Computed values

Task: estimate the rev-vdW-DF2//r²SCAN+rVV10 result for dicarbonyl(methylcyclopentadienyl)(nitrosyl)molybdenum adsorbed on a full inhibitor layer of aniline (bound by aniline → C6H6N* + ½ H2; 2.7 per nm²), less one molecule per cell, on clean W(110) (1.48 nm² cell) (remark: not checked against measurements).
Answer: molecular adsorption energy (negative if bound) -0.91 eV